DFT results

formula & space group & system & theory & volume [A^3/atom] \\
\hline
ordered W$_{0.25}$Mo$_{0.75}$S$_{2}$ & Cm & -1% [010] uniaxial strain & PBE+D3(BJ) & 17.1 \\
AlInSc$_{2}$N$_{4}$ & P2/m & +1.5% [001] uniaxial strain & MACE-MPA-0 (machine-learned potential) & 11.1 \\